Simulation summary

Formula & Space group & System & measured & Method & Remark & Result \\
\hline
molybdenum disilicide (MoSi$_2$) & I4/mmm & (211) surface plane, outer planes as cut: Mo/Si/Si/Mo at depths of 0.0/0.5/0.9/1.4 Å, axes: 3.2 × 3.2 × 7.9 Å & MoSi2 (I4/mmm): work function = 4.73 eV & optB88-vdW//rev-vdW-DF2 & not checked against measurements & electron work function 4.00 eV \\
fluorine interstitial in a-In$_2$O$_3$ & - & fluoride site in the -1 state, F bound to 2 In (2.11, 2.28 Å), E$_F$ at the CB edge, ref. ½F$_2$ & - & HSE06 (relaxed in HSE06) & a learned potential made the glass; not checked against measurements; one site in one model & defect formation energy, q = -1 -2.32 eV \\
h-BN & P63/mmc & Zr on B's site & - & HSE06 & this method missed its lab check & max. stable charge state q 1 e; lowest stable charge state q -1 e \\
product complex of the gas-phase protolysis Ru(EtCp)2 + N2H4 → Ru(NH2NH)(EtCp) + EtCpH & - & singlet; EtCpH: 1-ethylcyclopentadiene & - & ωB97X-D3(BJ) & - & ΔS with respect to the free reactants at 298 K and 1 bar -174.0 J/(mol K); net charge of the first reactant fragment from Hirshfeld population analysis 0.00 e \\
copper (Cu) & Fm-3m & isolated [110] nanowire with a diameter of 0.63 nm, made, 7 atoms per unit cell, T = 300 K, transport along the wire axis, projected onto atomic spheres & - & r2SCAN & - & fraction of the ballistic conductance carried by undercoordinated atoms 85.0 % \\
wurtzite-type GaN with calcium substituted on 25% and silicon on 25% of the cation sites & - & zero stress, one Ga$_{24}$Ca$_{12}$Si$_{12}$N$_{48}$ special quasirandom structure (SQS) & - & r2SCAN+rVV10 & - & average Born dynamical charge of Ga transverse to the c axis 2.69 e; Z*$_{33}$(Ga), mean, with axis 3 along c 2.78 e; average Born dynamical charge of Ca transverse to the c axis 2.21 e; Z*$_{33}$(Ca), mean, with axis 3 along c 2.28 e; average Born dynamical charge of Si transverse to the c axis 3.18 e; Z*$_{33}$(Si), mean, with axis 3 along c 3.17 e \\
N on O's site in a stack of amorphous SiO2 between TiN(001) electrodes with 1.7 more O per nm² & - & 9.7 Å from the electrode's outer plane at interface 1, in the amorphous SiO2, at a site bonded to 2 Si, 8.6×10¹³ per cm² & - & r2SCAN & one site in one model & shortest bond length of the N atom, to Si 1.64 Å \\
3R-MoS2 & R3m & interstitial P, with the pure elements as reservoirs & - & rev-vdW-DF2 with HSE06 band edges & a lower state may be missing; not checked against measurements & formation energy for E$_F$ in the middle of the band gap 2.67 eV; stable charge state q at midgap E$_F$ -1 e \\
polar orthorhombic (Pca21) Hf$_{0.5}$Zr$_{0.5}$O$_2$ with Si on 9.38% of the cation sites & - & zero stress, one Zr$_{15}$Hf$_{14}$Si$_3$O$_{64}$ SQS supercell, coherent switching path through the t-phase & - & HSE06 on r2SCAN+rVV10 geometries & not checked against measurements; the tetragonal structure is distorted; the reversed state isn't stable & energy barrier to the tetragonal phase 3.8 meV per formula unit \\
a-InGaZnO$_4$ (cooling rate 270 K/ps) & - & Ga atom (bonded to 4 O; 3.53 Å from the defect) at an O vacancy (charge +2; the missing O was bonded to 2 In, 1 Ga and 1 Zn; nearest metals In at 2.3 Å, Zn at 2.5 Å, In at 3.0 Å, Ga at 3.3 Å and Ga at 3.4 Å) & - & HSE06 on r2SCAN geometries & such values missed their lab check; a learned potential made the glass; includes a lasting rearrangement of the glass & NQCC C_Q for Ga-71 14.5 MHz \\
Ir(111) (clean surface) & - & surface Ir atom (bonded to 9 Ir, and to O and Ru of the adsorbate; 0.1 Å above the adsorbate-free surface's top heavy atom) beside reacted RuO4 (split into O3Ru (on Ir) and O (on Ir)), surface concentration Γ = 0.98 nm⁻² & - & r2SCAN+rVV10 & other products may be lower & minimum Ir–Ir bond length 2.69 Å; longest Ir–Ir bond 2.85 Å; Ir–O bond length to the adsorbate 2.07 Å; Ir–Ru bond length to the adsorbate 2.57 Å \\
a-In–Ga–Zn–O with cation ratio In:Ga:Zn = 1:1:4 & - & H atom (neighbours Zn at 1.58 Å (which has 3 O), Zn at 1.70 Å (4 O); nearest O at 2.24 and 2.53 Å) at an O vacancy holding one H (charge -1; as H on metal; the missing O was bonded to 4 Zn; nearest metals Zn at 1.5 Å, Zn at 1.7 Å, In at 2.1 Å, Zn at 2.7 Å and Zn at 3.3 Å) & - & LAK on r2SCAN geometries & such values missed their lab check, which had only other elements; a learned potential made the glass; it may ionize in a larger cell; metals trap two of the electrons, and in HSE06 such forms are almost never as stable as charge +1 & C_Q (e²qQ/h) of ²H 0.069 MHz; EFG asymmetry parameter η 0.53 \\
gaseous GeH2(vinyl) & - & name: dihydrido(vinyl)germanium & - & PBE0-D3(BJ)//ωB97X-D3(BJ) & not checked against measurements & first vertical ionization energy 7.86 eV; adiabatic ionisation potential (AIP) 7.15 eV; EA (vertical) 0.92 eV; adiabatic electron affinity (AEA) 1.51 eV; vertical detachment energy of the anion 2.02 eV \\
bare Ru(0001) slab & - & reaction HfCp2Me2 → C12H15Hf* + H* (by C-H scission; HfCp2Me2 = bis(cyclopentadienyl)dimethylhafnium) at a full inhibitor layer of pyridine (bound by pyridine → pyridine*; 2.5 per nm²), supercell area 1.57 nm², p$_{gas}$ = 10 Pa & - & transition-state theory on r2SCAN+rVV10 & not checked against measurements; assumes that the H is carried off; the inhibitors move aside, over an unknown barrier; with estimated vibrations & log10 of the net rate per site in s⁻¹ at 150 °C, ignoring competing reactions -11.3; log10 of the net rate per site in s⁻¹ at 250 °C, ignoring competing reactions -9.8; log10 of the net rate per site in s⁻¹ at 350 °C, ignoring competing reactions -8.8 \\
monoclinic HfO2 & P21/c & C on O's site next to Zr on Hf's site, charge -2, on the O site with 4 Hf at 2.14 to 2.25 Å, atom: Hf with 6 O at 2.08 to 2.31 Å and 1 C at 2.10 Å, 2.1 Å from the defect & - & r2SCAN & - & QTAIM atomic charge of Hf in the ground state 2.50 e; change in Hf Bader charge relative to the perfect crystal -0.15 e \\
the aqueous cleavage of the Si-C bond of Si(OH)3-CH2NH2 (a cluster model of a low-k film, as made or after a plasma) by water & - & 3 further explicit waters, in pure water, associative path & - & r2SCAN-D4/SMD//B3LYP-D4 & this method missed its lab check & G$_{rel}$ of the reactant complex (RC) at 25 °C, with the infinitely separated reactants set to zero -10.8 kJ/mol; ΔG‡(TS1) vs. separated reactants (Si–O formation, 25 °C) 40.2 kJ/mol; G$_{rel}$ of the intermediate (adduct, 25 °C, separated reactants as reference) 15.2 kJ/mol; Gibbs free energy of TS2 (Si–C bond cleavage with H transfer) relative to the separated reactants at 25 °C 93.8 kJ/mol; relative Gibbs energy of the post-reaction complex (25 °C, separated reactants as zero) -121.2 kJ/mol \\